DFT results

N2O on an initially clean (110) surface of NiAl, undissociated, 1.08 molecules/nm²; vdW-DF2 (remark: at best metastable, as a reacted form is lower in r2SCAN+rVV10); shortest bond from adsorbate O to surface Al 1.83 Å